Calculated properties

Crystal, System, Functional, Remark, "Removal energy (at the easiest site found, with any ligands taken from the surface) [eV]"
"Ge(111), with one Cl on each top Ge atom, after adsorbing 1.6 Cl per nm²", "removal of one surface atom as GeCl2(g), 1.25 nm² cell", r2SCAN+rVV10, "not checked against measurements; a rebuilt layer, which a real surface needn't reach; an upper bound", 1.36
monolayer F-terminated Si(111) (one F per top Si atom) after uptake of a further 10.4 F atoms per nm², "removal of one surface atom as SiF2(g), surface area of 1.15 nm² per cell", rev-vdW-DF2//r2SCAN+rVV10, "not checked against measurements; a rebuilt layer, which a real surface needn't reach; an upper bound", 1.36